Calculated properties

Within r2SCAN+U, monoclinic CoMn₂SiO₄ in Cm is found to have a mean Bader charge (Co) of 0.46 e, a mean Bader charge (Mn) of 1.30 e, a mean Bader charge (Si) of 3.30 e and a mean Bader charge (O) of -1.59 e.
tetragonal La₂RuIr₃Ge₄ in P4̄m2 was studied in DFT-r2SCAN, where its mean Bader charge (La) equals 1.64 e, its mean Bader charge (Ru) equals -0.47 e, its mean Bader charge (Ir) equals -1.21 e and its mean Bader charge (Ge) equals 0.21 e.
rhombohedral SnV₃Br₈ in R3̄m was studied in r2SCAN+U+rVV10, where its mean Bader charge (Sn) equals 1.18 e, its mean Bader charge (V) equals 1.35 e and its mean Bader charge (Br) equals -0.65 e.
monoclinic CaRhZn₁₁ in C2/m was studied in DFT-r2SCAN, where its mean Bader charge (Ca) equals 1.38 e, its mean Bader charge (Rh) equals -0.91 e and its mean Bader charge (Zn) equals -0.04 e.
orthorhombic La₃Ni₂Pt₂Ge₄ in Immm was studied in DFT-r2SCAN, where its mean Bader charge (La) equals 1.62 e, its mean Bader charge (Ni) equals -0.35 e, its mean Bader charge (Pt) equals -1.29 e and its mean Bader charge (Ge) equals -0.40 e.
Within DFT-r2SCAN, monoclinic ordered ZnGa₁.₅Al₃.₅ in P2/m is found to have a mean Bader charge (Zn) of -0.19 e, a mean Bader charge (Ga) of -0.76 e and a mean Bader charge (Al) of 0.38 e.
orthorhombic CaOs₄Si₂ in Cmmm was studied in DFT-r2SCAN, where its mean Bader charge (Ca) equals 1.40 e, its mean Bader charge (Os) equals -0.38 e and its mean Bader charge (Si) equals 0.06 e.
Within r2SCAN+rVV10, monoclinic Co₂AuTa₄Se₁₂ in C2/m is found to have a mean Bader charge (Co) of 0.24 e, a mean Bader charge (Au) of 0.02 e, a mean Bader charge (Ta) of 1.73 e and a mean Bader charge (Se) of -0.62 e.
Co2Ni2Pt in C2/m was studied in DFT-r2SCAN, where its mean Bader charge (Co) equals 0.32 e, its mean Bader charge (Ni) equals 0.08 e and its mean Bader charge (Pt) equals -0.81 e.
monoclinic Mn₂Zr₃Se₈ in C2/m was studied in r2SCAN+rVV10, where its mean Bader charge (Mn) equals 1.19 e, its mean Bader charge (Zr) equals 2.04 e and its mean Bader charge (Se) equals -1.06 e.
Within DFT-r2SCAN, orthorhombic Pd₂ZrSi in Cmcm is found to have a mean Bader charge (Pd) of -0.90 e, a mean Bader charge (Zr) of 1.73 e and a mean Bader charge (Si) of 0.08 e.
ScAg2Zn in F-43m was studied in DFT-r2SCAN, where its mean Bader charge (Sc) equals 1.55 e, its mean Bader charge (Ag) equals -0.61 e and its mean Bader charge (Zn) equals -0.34 e.
Within DFT-r2SCAN, orthorhombic Sc₄MnAl₃ in Pmmm is found to have a mean Bader charge (Sc) of 1.31 e, a mean Bader charge (Mn) of -1.16 e and a mean Bader charge (Al) of -1.35 e.
tetragonal SrY₂Sn₂ in P4/mbm was studied in DFT-r2SCAN, where its mean Bader charge (Sr) equals 1.16 e, its mean Bader charge (Y) equals 1.26 e and its mean Bader charge (Sn) equals -1.85 e.
monoclinic Y₂Ag₂Al₃ in C2/m was studied in DFT-r2SCAN, where its mean Bader charge (Y) equals 1.59 e, its mean Bader charge (Ag) equals -1.76 e and its mean Bader charge (Al) equals 0.12 e.
Within DFT-r2SCAN, cubic Ca₈PtN₄ in F4̄3m is found to have a mean Bader charge (Ca) of 1.35 e, a mean Bader charge (Pt) of -1.78 e and a mean Bader charge (N) of -2.06 e.